1. β-Ga2O3 (C2/m), vanadium replacing Ga, charge +2, on the Ga site with 4 O at 1.84 to 1.87 Å, atom: Ga with 4 O at 1.82 to 1.93 Å, 3.1 Å from the defect: PBEsol ΔSCF on r2SCAN geometries (remark: such values missed their lab check, which had only other elements) Ga 2p core-level shift relative to the same site in the perfect crystal 0.90 eV, Ga 2p core-level binding energy shift relative to the average over Ga sites in the perfect crystal 0.96 eV
2. HCl on alpha-cristobalite SiO2(101) bearing 4.9 surface NH2 groups per nm², coverage 0.61 per nm², reacted: split into Cl (unbound) and H (on N), 1 Cl-H bond opened: RPBE-D3//r2SCAN+rVV10 (remark: not checked against measurements; the surface is metastable, as it has a lower form; other products may be lower) adsorption energy with surface reaction, referenced to the gas-phase molecule (exothermic negative) -0.66 eV
3. zinc-blende Si0.5Ge0.5 (F-43m), H in an interstitial position neighboring the Si vacancy, an ordered alloy, charge -1, spin 1, about C3v symmetry, nucleus: Si with 4 Ge at 2.40 to 2.41 Å, 6.19 Å from the atom with the most spin, mean of 6 alike: HSE06 (remark: the isotropic part lacks core polarization) smallest-magnitude principal value of the ²⁹Si hyperfine tensor -3.74 MHz, ²⁹Si A-tensor principal component of second-largest magnitude -3.89 MHz, silicon-29 hyperfine interaction along the principal axis of strongest coupling -7.15 MHz
4. amorphous InGaZnO4 of low density (4.75 g/cm³), O atom (neighbours Ga at 1.88 Å (which has 3 O), Zn at 2.08 Å (4 O), In at 2.18 Å (5 O), In at 2.48 Å (6 O); 2.57 Å from the defect) at an O vacancy holding one H (charge +1; as H on metal; the missing O was bonded to 2 Ga and 1 Zn; nearest metals Ga at 1.7 Å, Ga at 1.9 Å, Zn at 2.3 Å, Ga at 3.6 Å and In at 3.8 Å): LAK on r2SCAN geometries (remark: such values missed their lab check; a learned potential made the glass) ¹⁷O quadrupole coupling C_Q (eQV_zz/h) 3.30 MHz, quadrupolar asymmetry parameter η_Q 0.71
5. bixbyite In2O3 (Ia-3), W replacing In, charge +3, on the In site with 6 O at 2.13 to 2.23 Å, atom: In with 6 O at 2.13 to 2.40 Å, 3.4 Å from the defect: r2SCAN ΔSCF (remark: such values missed their lab check, which had only other elements) In 3d core-level shift relative to the same site in the perfect crystal 1.22 eV, In 3d core-level binding energy shift relative to the average over In sites in the perfect crystal 1.18 eV, In 3d initial-state CLS vs. the equivalent site in defect-free bulk 1.25 eV, core-hole screening component of the indium 3d XPS chemical shift vs. the same crystallographic site in the defect-free crystal -0.03 eV
6. reaction W(CH3NCH2)(N(CH3)2)* → W(N(CH3)2)* + CH3NCH2* on Si-terminated tetragonal WSi2(112): rev-vdW-DF2 (remark: this method puts whole depositions too far uphill; the surface itself rearranges) reaction energy with each species adsorbed separately 0.52 eV
7. diamond cubic Si (Fd-3m), F in an interstitial position neighboring a single vacancy, global-minimum configuration found for each charge state: r²SCAN (1+/0) defect level above the top of the valence band 0.21 eV, ∂(ε(+1/0) − E_VBM)/∂P -36 meV/GPa, rate of change with pressure of E_C − E_T for the (+1/0) level 18 meV/GPa
8. La_Hf–V_O at the head-to-tail 90° (011) DW in o-HfO2 (Pca21), a twin that exchanges b and c, by the operation (a,c,b), charge +1, defect at (0, 0, 0) and (0.25, -0.25, -0.25) of the non-polar parent's cell, 3-fold O site, one defect per 74 Å² of wall: LDA on r2SCAN+rVV10 geometries (remark: not checked against measurements; the periodic cell distorts the wall's potential step; uncorrected for its images' field, which can attract the wall) abs(ΔE) between the two domains 0.002 eV
9. RhCp(CO)2 adsorbed on Al/Rh-terminated RhAl(110): optB88-vdW//rev-vdW-DF2 (remark: the same calculation in rev-vdW-DF2 missed its lab check) adsorption energy E_ads (negative = bound) -2.59 eV, energy of formation from Rh(s), CH4(g), H2O(g) and H2(g) 7.39 eV
10. bare Mo(110), octylphosphonic acid adsorbed, 1.54 nm² cell: r2SCAN+rVV10 (remark: crowded by its periodic images) molecular E_ads, negative for exothermic adsorption -2.49 eV
11. 4H-SiC (P63mc), Mg on Si's site, on the quasi-cubic site of Si, net spin 2 μB at charge 0 and 1 μB at charge -1: r²SCAN (remark: such barriers missed their lab check, and real ones can be far lower) Marcus hole-capture barrier, q = -1 0.06 eV
12. amorphous In-Ga-Zn-O (In:Ga:Zn = 5:1:3), In atom (with a share of the trapped electrons; neighbours O at 2.10, 2.11, 2.28 and 2.30 Å; nearest metal In at 2.80 Å; 2.7 Å from the defect) at interstitial H (charge -1; as a hydroxyl; nearest metals Ga at 2.4 Å, Ga at 2.6 Å, Zn at 2.6 Å, In at 2.7 Å and In at 2.8 Å): LAK ΔSCF on r2SCAN geometries (remark: not checked against measurements; a learned potential made the glass; it may ionize in a larger cell; metals trap two of the electrons, and in HSE06 such forms are almost never as stable as charge +1; includes a lasting rearrangement of the glass; without the cell's charged background, about 0.2 eV higher per unit of positive charge) ΔBE(In 3d) relative to the In mean in the defect-free film -0.49 eV
13. baddeleyite-type HfO2, C in an interstitial position, μ_tot(q = +2) = 0 μB, μ_tot(q = +1) = 1 μB: HSE06 (remark: such energies were too low in their lab check) vertical luminescence energy for conduction-band electron capture, initial defect charge +2 0.79 eV, Franck-Condon photoionization energy for electron release from charge +1 3.82 eV
14. gas-phase reaction Nb(CH3)3Cl2 → Nb(CH3)2Cl2 + CH3: RPBE//PBE0-D3(BJ) (remark: not checked against measurements) reaction enthalpy Δ_rH at T = 298 K 169.7 kJ mol⁻¹
15. RhSi (Pnma), silicon-on-rhodium-site plus rhodium monovacancy pair: RPBE + transition-state theory with r2SCAN vibrations (remark: the same calculation in r2SCAN missed its lab check on diffusion in compounds; a lower path may exist) log10(D_defect,a / cm² s⁻¹) at 300 °C -23.9
16. NH2* → NH* + H* step on an Ru(0001) surface pre-dosed with 9.8 NH per nm², surface cell area 1.02 nm²: harmonic transition-state theory on RPBE//rev-vdW-DF2 (remark: the layer rearranges into a higher form than its reference, and a lower one may exist; the barrier may be too high, as the path starts above the reactants' lowest state) log10 of the rate constant of the forward reaction in s⁻¹ at 200 °C 0.8, log10 of the rate constant of the forward reaction in s⁻¹ at 300 °C 2.9, log10 of the rate constant of the forward reaction in s⁻¹ at 400 °C 4.5
17. h-BN-like GaN with 16.7% Lu substitution on the cation sublattice, layers constrained to be planar, zero pressure, one Ga40Lu8N48 SQS: HSE06 on r2SCAN+rVV10 geometries (remark: not checked against measurements) highest occupied level relative to that of the wurtzite phase, aligned at the anions 0.76 eV, shift of the conduction band minimum from its wurtzite-phase value, referenced to the anions -0.09 eV
18. a parallel bilayer of SnSe2 on HfSe2 in AbC CaB stacking, sites lettered from the bottom, anions in capitals, strained to a common lattice: LDA (remark: not checked against measurements) E_rel (reference: AbC AbC stacking) 83.41 meV per unit cell, vdW gap d_vdW (atomic plane to atomic plane) 3.558 Å, ΔV (top vacuum − bottom vacuum) 120.6 mV
19. second intermediate in the aqueous oxidation of the Al-Sb bond of Al(OH)2(H2O)-SbH2 (a cluster model of AlSb) by H2O2, 3 further explicit waters, etchant at 1 mol/L, multistep oxidation; at this point: with the bond whole and a new group other than water on the metal: B3LYP-D4/C-PCM Al–Sb_LG distance (LG: leaving group) 2.664 Å
20. borosilicate glass with a 4:15 molar ratio of boron to silicon (model composition Si30B8O72), reaction B-O + NH3 → B-NH2 + H-O of one molecule with one B-O bond, one typical site, d(B–O) = 1.36 Å, ∠B–O–Si = 125°, attacked B coordination 3 O, leaving O coordination 1 B + 1 Si: rev-vdW-DF2 on r2SCAN+rVV10 geometries (remark: the same calculation in r2SCAN+rVV10 missed its lab check on reaction energies; the glass is a bond-switching model) ΔE_rxn (vs. free molecule + empty glass, negative = favourable) 0.14 eV
21. zinc-blende InP (F-43m), vacancy-mediated Si diffusion on the In sublattice, path: the lowest for long-range travel, charge -2: PBEsol migration energy 2.61 eV
22. bare NiSi(010), in the setting Pnma, whose b is the shortest axis, N atom (bonded to 2 Si and 2 Ni of the surface) of reacted NO (split into N (on Ni and Si) and O (on Si)), coverage 0.89 per nm²: r2SCAN ΔSCF on r2SCAN+rVV10 geometries (remark: its lab check passed, but had no case like this; the thin slab distorts; the surface is metastable, as it has a lower form; other products may be lower) nitrogen 1s electron binding energy below the Fermi level after calibration against a single experimental peak 396.55 eV
23. gaseous C3H6, name: propene: binary-encounter-Bethe (BEB) theory on Hartree-Fock orbitals with an ωB97M-V threshold (remark: not checked against measurements) electron-impact total ionization cross section (TICS) at 10 eV 0.0316 Å², electron-impact total ionization cross section (TICS) at 12 eV 0.344 Å², electron-impact total ionization cross section (TICS) at 15 eV 0.923 Å², electron-impact total ionization cross section (TICS) at 20 eV 2.53 Å², electron-impact total ionization cross section (TICS) at 30 eV 5.08 Å², electron-impact total ionization cross section (TICS) at 50 eV 7.23 Å²
24. dissociation of TiI2 into TiI and I in the gas phase: ωB97M-V//ωB97X-D3(BJ) (remark: not checked against measurements) bond cleavage energy at 0 K 3.52 eV
25. CaF2-type CoSi2, Sc replacing Co: r²SCAN (remark: not checked against measurements) relaxation volume 15.9 Å^3, minimum dE_f/dε over defect orientations for biaxial tensile strain in the (001) plane -468 meV/%, maximum dE_f/dε over defect orientations for biaxial tensile strain in the (001) plane -1 meV/%, minimum ∂E_form/∂ε over orientations, uniaxial tension along [100] with lateral relaxation -146 meV/%, dE_f/dε for uniaxial stress ∥ [100] (ε > 0 in tension, max. over orientations) 145 meV/%
26. PCl3 adsorbed on the hydroxylated monoclinic ZrO2 (-111) surface (4.5 bridging OH/nm²), adsorbed without dissociation, 0.75/nm²: r2SCAN+rVV10 (remark: at best metastable, as a reacted form is lower in r2SCAN+rVV10) surface deformation energy 0.03 eV, distortion energy of the adsorbate, E_dist,ads 0.01 eV, interaction energy of adsorbate and substrate frozen in their adsorbed geometries -0.85 eV, E_ads,nl (nonlocal dispersion part of the adsorption energy) -0.39 eV, zero-point energy change upon adsorption (ΔZPE) 0.02 eV, largest harmonic wavenumber of the adsorbed species 489 1/cm
27. amorphous In-Ga-Zn-O (In:Ga:Zn = 3:2:1), In atom (neighbours O at 2.10, 2.12, 2.12, 2.17 and 2.19 Å; nearest metal Ga at 3.00 Å; 3.94 Å from the defect) at an O vacancy (charge +1; the missing O was bonded to 1 In, 1 Ga and 2 Zn; nearest metals Ga at 1.9 Å, Zn at 2.2 Å, Zn at 2.2 Å, In at 2.4 Å and In at 3.5 Å): LAK on r2SCAN geometries (remark: not checked against measurements; a learned potential made the glass; it may ionize in a larger cell; the isotropic part lacks core polarization; this form is never the stable one in HSE06) a_iso(¹¹⁵In) 98.0 MHz, smallest-magnitude principal value of the ¹¹⁵In hyperfine tensor 96.0 MHz, intermediate-magnitude principal value of the ¹¹⁵In hyperfine tensor 96.0 MHz, largest-magnitude principal value of the ¹¹⁵In hyperfine tensor 102 MHz
28. Rh (Fm-3m), Cu diffusion by exchange with a vacancy, Rh-site substitutional–vacancy pair, vacancy also on the Rh site: r²SCAN (remark: this method missed its lab check on differences between solutes) activation energy of diffusion with equilibrium vacancies 3.46 eV, extrinsic diffusion activation energy (fixed vacancy concentration) 1.62 eV
29. amorphous In-Ga oxide (In:Ga = 1:1), O atom (bonded to 1 In and 2 Ga; 3.34 Å from the defect) at an O vacancy holding two H (charge +2; as one H on metal and a hydroxyl; the missing O was bonded to 2 In and 1 Ga; nearest metals Ga at 1.9 Å, In at 2.3 Å, In at 2.3 Å, Ga at 3.6 Å and In at 3.7 Å): HSE06 on r2SCAN geometries (remark: such values missed their lab check; a learned potential made the glass) ¹⁷O quadrupole coupling C_Q (eQV_zz/h) 5.52 MHz
30. Σ15 (5-12)[11-2] symmetric tilt grain boundary in diamond-cubic Ge: HSE06 (remark: not checked against measurements; may depend on the cell's size) γ_GB 0.679 J/m²
31. gas-phase dissociation ZnEt2(NH3)⁺ → ZnEt(NH3) + C2H5⁺: ωB97M-V//ωB97X-D3(BJ) (remark: not checked against measurements) dissociation energy at 0 K 3.68 eV
32. gaseous LaHCl2, name: dichlorohydridolanthanum: ωB97M-V//ωB97X-D3(BJ) La 5d character of the excess-electron orbital in the relaxed anion 44 %, La 6s character of the excess-electron orbital in the relaxed anion 39 %, portion of the geometry-optimised anion's extra-electron orbital falling outside the shells occupied in the free atoms 16 %, rms radius of the added electron's orbital at the anion equilibrium geometry 2.4 Å